Calculated properties

LAK predicts that W2MoO9 (#65) (remark: doubtful: it includes the strain energy of another functional's geometry) has a formation energy from the elements of -2.25 eV per atom.

MACE-MPA-0 (machine-learned potential) predicts that NbTaV2Si4 (Pmmm) has a formation energy from the elements of -0.24 eV per atom.